Formula; Symmetry; Case; Theory; Volume [A^3/atom]
Ti3Ru2Cu; P4/mmm, no. 123; +0.8% uniaxial strain along [001]; PBEsol; 14
NiGeO3; R-3; R-3 order with 25% unlike pairs; HSE06; 10